Simulation summary

According to DFT-LDA, Bi substituting for Te in In4TeSeS2 (P3m1) (under -1.5% of biaxial strain in the (0001) plane (on the ordered crystal's own axes), 1 in 4) (remark: doubtful: the moment doesn't fit the electron count, so bands are partly filled on this k-mesh) has a total magnetic moment per cell of 0.556 μ_B and a largest single-site spin moment (m<sub>max</sub>) of 0.187 μ_B.

According to PET-OMat-S (machine-learned potential), a cubic BaPtAs(001) slab (d<sub>slab</sub> = 13.6 Å) has a surface formation energy of 0.57 J/m2.

According to DFT (PBE), a neutral sulfur vacancy in a sheet of NbS<sub>2</sub> (supercell of 36 atoms) has an electron work function of 5.86 eV.

At the r²SCAN+rVV10 level, Ta<sub>2</sub>Mo<sub>2</sub>S<sub>7</sub>Te (No. 8) (remark: doubtful) shows a density of states within about 0.4 eV of the Fermi energy of 0.401 states/eV per atom.

At the PBE+D3(BJ) level, TiIrBr<sub>6</sub> (No. 5) shows a formation energy from the elements of -0.92 eV per atom.

At the DFT-LDA level, a freestanding sheet of GaS (No. 160) (thickness of 4 layers) (remark: doubtful) shows an ionisation energy of 5.84 eV. In the lab, GaS (P63/mmc) shows an ionisation energy of 6.5 eV.

At the r2SCAN meta-GGA level, KPbP (Imma) shows a formation energy from the elements of -0.13 eV per atom.

At the DFT (PBEsol) level, Th<sub>2</sub>SiGeO<sub>8</sub> (No. 119) shows a relative permittivity ε<sub>r</sub> (electronic contribution, averaged over directions) of 3.906, a n<sub>∞</sub> (orientational average) of 1.976 and a n<sub>e</sub> − n<sub>o</sub> of 0.069.

At the DFT (PBE) level, Ni<sub>4</sub>AgCuSn<sub>2</sub> (No. 166) (biaxially strained by +1.6% in the (0001) plane ({111} in cubic notation)) shows a length of lattice vector a of 4.370 Å and a lattice constant c of 20.98 Å.

According to SevenNet-l3i5 (machine-learned potential), a BaMgC<sub>2</sub>O<sub>6</sub>(11-20) slab (No. 166) (d<sub>slab</sub> = 10.1 Å) has a surface formation energy of 0.71 J/m2.

At the MS2 level, a freestanding sheet of GeSb<sub>2</sub>Se<sub>2</sub>Te<sub>2</sub> (No. 160) (1-layer-thick film) (remark: doubtful) shows an ionisation energy of 5.15 eV.

At the PBE+D3(BJ) level, a freestanding sheet of CuSe (No. 129) (1-layer-thick film) shows a density of states within about 0.2 eV of the Fermi energy of 0.595 states/eV per atom.

At the DFT-LDA level, a KYAl<sub>8</sub>(010) slab (No. 12) (d<sub>slab</sub> = 6.4 Å) shows a surface formation energy of 0.96 J/m2.

According to HSE06 hybrid DFT, a ZrSiC<sub>2</sub>(11-20) slab (No. 156) (d<sub>slab</sub> = 8.2 Å) (remark: doubtful: the cells may differ in a second way, such as a distortion that only some of them made, so their differences needn't come from the stated change) has a theoretical E<sub>g</sub>^dir of 1.116 eV.

At the PBE+D3(BJ) level, a freestanding sheet of Sc<sub>2</sub>Te<sub>3</sub> (No. 166) (1-layer-thick film) shows a cleavage energy of 0.44 J/m2.

According to DFT (PBEsol), a neutral cobalt antisite on the iridium site in IrCo<sub>3</sub> (No. 187) (36-atom host supercell, Co-rich regime) has a defect formation energy of -0.16 eV.